Calculated properties

Calculations on orthorhombic Ba2AlTiTe5 (Cmc21) with r²SCAN+rVV10 yield an effective density of valence states at 300 K of 3.7e+20 per cm³, a distance to the next valence band of its spin of 0.00 eV and a distance to the valence top of the other spin of 0.40 eV.
With r²SCAN+U, we obtain for orthorhombic BaMo6O10 (Pnma) an effective density of valence states at 300 K of 5.4e+20 per cm³, a distance to the next valence band of its spin of 0.00 eV and a distance to the valence top of the other spin of 0.04 eV.
Calculations on NaCuUS3 (Cmcm) with DFT-r2SCAN yield an effective density of valence states at 300 K of 5.3e+20 per cm³, a distance to the next valence band of its spin of 0.00 eV and a distance to the valence top of the other spin of 0.80 eV.
Calculations on triclinic Gd4Zr3O12 (P1) with DFT-r2SCAN yield an effective density of valence states at 300 K of 6.3e+20 per cm³, a distance to the next valence band of its spin of 0.06 eV and a distance to the valence top of the other spin of 0.02 eV.
With DFT-r2SCAN, we obtain for monoclinic Sr3Pm2PuN6 (C2/m) an effective density of valence states at 300 K of 2.2e+19 per cm³, a distance to the next valence band of its spin of 0.74 eV and a distance to the valence top of the other spin of 0.91 eV.
Calculations on monoclinic Rb3LiPu2O6 (C2/m) with DFT-r2SCAN yield an effective density of valence states at 300 K of 9.5e+19 per cm³, a distance to the next valence band of its spin of 0.24 eV and a distance to the valence top of the other spin of 2.25 eV.
Calculations on cubic Tl4CaPu3O12 (Im-3m) with DFT-r2SCAN yield an effective density of valence states at 300 K of 4.1e+19 per cm³, a distance to the next valence band of its spin of 0.22 eV and a distance to the valence top of the other spin of 0.78 eV.
With DFT-r2SCAN, we obtain for KNp3O9 (Pm) an effective density of valence states at 300 K of 2.1e+20 per cm³, a distance to the next valence band of its spin of 0.69 eV and a distance to the valence top of the other spin of 1.28 eV.
With r²SCAN+U, we obtain for Rb2LiUBr6 (Fm-3m) an effective density of valence states at 300 K of 1.5e+21 per cm³, a distance to the next valence band of its spin of 0.00 eV and a distance to the valence top of the other spin of 2.39 eV.
Calculations on YO2 (P-1) with DFT-r2SCAN yield an effective density of valence states at 300 K of 7.6e+19 per cm³, a distance to the next valence band of its spin of 0.23 eV and a distance to the valence top of the other spin of 0.15 eV.
Calculations on rhombohedral BiCmTe3 (R3m) with r²SCAN+rVV10 yield an effective density of valence states at 300 K of 4.5e+19 per cm³, a distance to the next valence band of its spin of 0.00 eV and a distance to the valence top of the other spin of 0.17 eV.
With r²SCAN+U, we obtain for trigonal Na3CrCl6 (P-31c) an effective density of valence states at 300 K of 1.2e+21 per cm³, a distance to the next valence band of its spin of 0.00 eV and a distance to the valence top of the other spin of 0.19 eV.